Simulation summary

When SrPd2SnBi [P4/nmm] is calculated with r2SCAN meta-GGA, the states at the Fermi level is 0.51 per eV per atom.